Calculated properties

cubic ordered Mg2Si0.75Ge0.25 (space group Pm-3m) by DFT (r2SCAN) => directional harmonic mean hole mass ⟨1/mh*⟩⁻¹ 0.240 m_0, formation energy referenced to the Fm-3m phases of Mg2Si and Mg2Ge -0.009 meV/atom
trigonal MgLi2O2 (space group P-3m1) by r2SCAN+D3(BJ) => directional harmonic mean hole mass ⟨1/mh*⟩⁻¹ 1.278 m_0